Simulation summary

1. Zn2Co2N (P4/mmm): DFT (LDA) density of states within about 0.4 eV of the Fermi level 0.732 states/eV per atom, spin polarisation near the Fermi level -11.53 %, largest spin moment on one atom 0.494 μB
2. Mg6Ga3Si2Ge (C2): r²SCAN+SOC density of states within about 0.4 eV of the Fermi level 0.179 states/eV per atom
3. HgPb3Sn2Te6 (C2/m): DFT-HSE06 density of states within about 0.4 eV of the Fermi level 0.185 states/eV per atom
4. In5Si (P2/m): optB86b-vdW density of states within about 0.4 eV of the Fermi level 0.491 states/eV per atom
5. ordered Sn0.25Ge1.75C (C2): DFT-HSE06 density of states within about 0.4 eV of the Fermi level 0.167 states/eV per atom
6. TiV2Mo9 (Immm): WC density of states within about 0.4 eV of the Fermi level 0.606 states/eV per atom
7. Ru3WO8 (Immm): BLYP density of states within about 0.4 eV of the Fermi level 0.491 states/eV per atom
8. TaVNb2W2C6 (Amm2): r²SCAN+rVV10 density of states within about 0.4 eV of the Fermi level 0.455 states/eV per atom
9. ordered TaGe0.25Si1.75 (Pmm2): HISS density of states within about 0.4 eV of the Fermi level 0.216 states/eV per atom
10. MgHfZrPd (P4mm): DFT (LDA) density of states within about 0.4 eV of the Fermi level 0.616 states/eV per atom
11. Zr2Pd (Fmmm): DFT (LDA) density of states within about 0.4 eV of the Fermi level 0.742 states/eV per atom
12. ScAgIn (Amm2): DFT-HSE06 density of states within about 0.4 eV of the Fermi level 0.565 states/eV per atom, highest zone-centre vibration of the computed cell 219.0 cm⁻¹